Calculated properties

With DFT (PBEsol), we obtain for rhombohedral HgMg2Se5Zn2 [R3m, #160] an E_form of -0.77 eV per atom.
Calculations on hexagonal Mg7Sb [P-6m2, #187] with MACE-MPA-0 (machine-learned potential) yield an E_form of -0.06 eV per atom.